{"formula": "rhombohedral Al4Co2Ir", "sg": "R-3m", "case": "(0001) face, 12.9 Å film", "xc": "DFT (r2SCAN)", "electronic density of states near the Fermi level (within about 0.2 eV) [states/eV per atom]": 0.589}